First-principles data

- CrMo₂Fe₆Si₃ (chromium molybdenum iron silicide) (No. 71): SevenNet-0 (machine-learned potential) (remark: doubtful: it relaxed to a cell whose proportions differ from the given one's by over 8%) formation energy from the elements -0.39 eV per atom
- La-Zn-Ga compound La₃Zn₂Ga (No. 123), (100) biaxial strain, ε∥ = +1.5%, ε⊥ = 0: GGA-PBEsol lowest zone-center optical phonon frequency (negative if imaginary) 58.28 cm-1
- GeSi₂ (No. 119), under uniaxial strain of +2.4% in the [001] direction: PBE0 computed minimum direct band gap 2.002 eV
- BaSr₃Sb₂O (No. 107): v2-sregTM electron effective mass m* 0.22 m₀
- GaAlB₂Sb₄ (No. 25), (001)-plane biaxial strain: +2%: AM05 strain energy per atom 6.734 meV atom⁻¹, ⟨σ∥⟩ (tension positive) 2.310 GPa
- Na2LiAu3C6 (R32): vdW-DF2 formation energy from the elements -0.11 eV per atom
- Zn₅S₃SeTe (No. 160): MACE-MPA-0 (machine-learned potential) V/N 22.6 Å³/atom
- rock-salt titanium monocarbide: r²SCAN bulk modulus B 262 GPa; vs measured: bulk modulus = 242 GPa (NaCl structure, from elastic constants)
- Co-Cu compound CoCu₂ (No. 189): PET-OMat-S (machine-learned potential) bulk modulus B 154 GPa
- Ti-Rh-Cu compound TiRhCu₂ (No. 123): GGA-PBEsol bulk modulus B 191 GPa
- Sc-Zn-In compound ScZn₂In (No. 123): PET-OMat-S (machine-learned potential) (remark: without LO-TO splitting) highest Γ-point phonon frequency 219 cm-1
- ordered Si₀.₅Ge₀.₅ (No. 95), under uniaxial strain of +2.4% in the [001] direction: Tersoff (force field) strain energy per atom 4.077 meV atom⁻¹, σ (uniaxial, tension positive) 2.584 GPa